Computed values

ZrTa2C3 (C2/m)
functional: DFT-PBEsol
min. Ta–1NN distance: 2.210 Å
maximum first-shell bond length around tantalum: 2.264 Å

TaNb2N3 (Cm, No. 8)
functional: DFT-PBEsol
min. Ta–1NN distance: 2.203 Å
maximum first-shell bond length around tantalum: 2.215 Å

Ta3VO10 (Pm, No. 6), +1.5% equibiaxial strain in (100)
functional: DFT-PBEsol
remark: doubtful
min. Ta–1NN distance: 1.874 Å
out-of-plane strain ε⊥ for the (100) orientation: -0.736 %

TaMoPt4Si6 (Pm, No. 6)
functional: DFT-PBE
min. Ta–1NN distance: 2.583 Å
maximum first-shell bond length around tantalum: 2.971 Å

ordered ScTa0.5Nb0.5O4 (P2, No. 3)
functional: DFT-PBEsol
min. Ta–1NN distance: 1.900 Å
maximum first-shell bond length around tantalum: 2.128 Å

TiTaAl2 (C2/m, No. 12)
functional: DFT (r2SCAN)
min. Ta–1NN distance: 2.808 Å
maximum first-shell bond length around tantalum: 2.870 Å

GaTaSe4 (P2/m, No. 10)
functional: PBE+D3(BJ)
min. Ta–1NN distance: 2.578 Å
maximum first-shell bond length around tantalum: 2.603 Å

Ta2MoC3 (C2/m, No. 12)
functional: DFT (r2SCAN)
min. Ta–1NN distance: 2.184 Å
maximum first-shell bond length around tantalum: 2.262 Å

CaHfTa2O8 (P2, No. 3)
functional: DFT-PBE
min. Ta–1NN distance: 1.895 Å
maximum first-shell bond length around tantalum: 2.067 Å

TaNb2P3 (Cm, No. 8)
functional: DFT-PBEsol
min. Ta–1NN distance: 2.514 Å
maximum first-shell bond length around tantalum: 2.526 Å

ZrTa5C6 (P2/m, No. 10)
functional: DFT-PBEsol
min. Ta–1NN distance: 2.207 Å
maximum first-shell bond length around tantalum: 2.243 Å

Sr4RhTaO8 (C2/m, No. 12)
functional: DFT-PBEsol
min. Ta–1NN distance: 1.939 Å
maximum first-shell bond length around tantalum: 1.992 Å

TaVO5 (P21/m, No. 11)
functional: DFT (r2SCAN)
min. Ta–1NN distance: 1.858 Å
maximum first-shell bond length around tantalum: 2.237 Å

Al3Ta3N8 (P-6, No. 174), at 15 GPa
functional: DFT (LDA)
remark: doubtful
min. Ta–1NN distance: 1.863 Å

TaNb2VO10 (Pm, No. 6)
functional: DFT (r2SCAN)
min. Ta–1NN distance: 1.904 Å
maximum first-shell bond length around tantalum: 2.149 Å

LaScTa2O8 (Cm, No. 8)
functional: DFT-PBEsol
min. Ta–1NN distance: 1.829 Å
maximum first-shell bond length around tantalum: 2.156 Å

TaNbO5 (P21/m, No. 11)
functional: DFT-PBE
min. Ta–1NN distance: 1.844 Å
maximum first-shell bond length around tantalum: 2.219 Å

Zn4Ta2O9 (P-3c1), +3% biaxial strain in the (10-10) plane, other dimensions held
functional: DFT (LDA)
min. Ta–1NN distance: 1.889 Å
maximum first-shell bond length around tantalum: 2.166 Å

HfTa2Mo3C6 (Pm, No. 6)
functional: DFT-PBEsol
min. Ta–1NN distance: 2.162 Å
maximum first-shell bond length around tantalum: 2.240 Å

Ta2W2CN (P2/m, No. 10)
functional: DFT (r2SCAN)
min. Ta–1NN distance: 2.147 Å
maximum first-shell bond length around tantalum: 2.158 Å

LaPb2TaO6 (C2/m)
functional: DFT (r2SCAN)
min. Ta–1NN distance: 1.972 Å
maximum first-shell bond length around tantalum: 2.022 Å

M'-YTaO4
functional: DFT-PBEsol
min. Ta–1NN distance: 1.876 Å
maximum first-shell bond length around tantalum: 2.194 Å

TaPtAs2Br2 (Pm)
functional: PBE+D3(BJ)
min. Ta–1NN distance: 2.609 Å
maximum first-shell bond length around tantalum: 2.865 Å

Ta6CAsN4 (Pm, No. 6)
functional: DFT-PBE
min. Ta–1NN distance: 2.017 Å
maximum first-shell bond length around tantalum: 2.491 Å